First-principles data

| compound | space group | system | functional | remark | result |
|---|---|---|---|---|---|
| FeBiO4 | I41md | (110) surface, 4.8 Å film | GGA-PBEsol | - | surface energy σ 0.41 J m⁻² |
| InGa₃PAs₃ | No. 160 | Cd_In, 1 in 4 | r²SCAN+rVV10 | doubtful: the moment doesn't fit the electron count, so bands are partly filled on this k-mesh | total spin magnetic moment of the cell 0.551 μ_B; largest on-site spin moment 0.085 μ_B |